First-principles data

Task: estimate the RPBE on r²SCAN geometries result for Ru_i in niobium (space group Im-3m) (remark: not checked against measurements).
Answer: heat of solution of Ru from bulk ruthenium 2.42 eV

Task: estimate the PBEsol + Landauer transport result for interstitial C at the Σ7 (321)[-111] symmetric tilt grain boundary in CsCl-type NiAl (1.09 solute atoms per nm²) (remark: the same calculation in r2SCAN missed its lab check on pure metals' clean boundaries; may not be converged).
Answer: impurity-induced excess boundary resistance (resistance × area) 0.141 fΩ m², specific resistance (resistance × area) 0.850 fΩ m², mean electron reflectivity 47.1 % and Landauer–Büttiker conductance per unit area 0.5542 ×10¹⁵ S/m²

Task: estimate the r²SCAN+rVV10 result for polar orthorhombic (Pca21) Hf0.5Zr0.5O2 with Gd on 6.25% of the cation sites and compensating vacancies on 1.56% of the O sites ((111) film at -1% biaxial strain, one quasi-random Hf15Zr15Gd2O63 cell, lowest unconstrained path found for polarization reversal in 32 formula units) (remark: 4f levels left out).
Answer: volume per cation at the transition state 33.64 Å3 and calculated VBM–CBM gap (at the transition state) 4.11 eV

Task: estimate the HSE06-D3//r²SCAN+rVV10 result for NH3 on α-quartz SiO2(0001) with 9.7 geminal silanols per nm² (coverage 0.70 per nm², intact) (remark: the same calculation in r2SCAN+rVV10 missed its lab check).
Answer: adsorption energy E_ads (negative = exothermic) -0.60 eV